HSEsol run on Sb2SSeTe, neutral Se vacancy in a sheet, 20-atom cell finished: ionization energy = 5.0 eV
HISS run on YCuS2 (space group P212121), (001) surface, 12.4 Å film finished: ionization energy = 6.6 eV
PBEsol run on RbPS3 (space group Immm), (1 1 0) surface plane, 16.1 Å thick finished: ionization energy = 5.1 eV
HSE06 run on Cd4ZnSSe4 (space group R3m), (11-20) surface, 4.2 Å film finished: ionization energy = 6.4 eV
PBEsol run on ordered In0.6Ga0.4As0.8Sb0.2 (space group Cm), (0 1 0) surface plane, 6.4 Å thick finished: ionization energy = 4.9 eV
rMS-RPBEl run on K2Na2ThO4 (space group C2/m), (001) surface, 21.3 Å film finished: ionization energy = 2.4 eV
PBEsol run on indium copper oxide InCu3O2 (space group Cmce), (1 1 0) surface plane, 6.9 Å thick finished: ionization energy = 4.7 eV
r2SCAN run on SiN2 (space group Pa-3), (0 0 1) surface plane, 6.7 Å thick finished: ionization energy = 6.1 eV
HSE06 run on gallium diiodide (GaI2) (space group C2), (1 0 0) surface plane, 12.4 Å thick finished: ionization energy = 7.0 eV
mBEEF run on strontium magnesium phosphide SrMg2P2 (space group P-3m1), (11-20) surface plane, 10.7 Å thick finished: ionization energy = 4.6 eV
LDA run on ordered HfS1.6Se0.4 (space group C2/m), two-dimensional crystal, 1 monolayer finished: ionization energy = 6.3 eV
HISS run on bismuth antimonide Bi5Sb7, slab cut parallel to the (010) plane, ~13 Å thick ({11-20} of the parent hexagonal lattice) finished: ionization energy = 4.6 eV